gaseous BF3, name: boron trifluoride / G0W0@ωB97X-D3(BJ)//ωB97X-D3(BJ) (remark: not checked against measurements) / binding energy of the occupied level numbered 5 from the HOMO, degenerate sets counted once: 20.1 eV / binding energy of the occupied level numbered 6 from the HOMO, degenerate sets counted once: 21.3 eV / binding energy of the occupied level numbered 7 from the HOMO, degenerate sets counted once: 38.9 eV / binding energy of the occupied level numbered 8 from the HOMO, degenerate sets counted once: 40.0 eV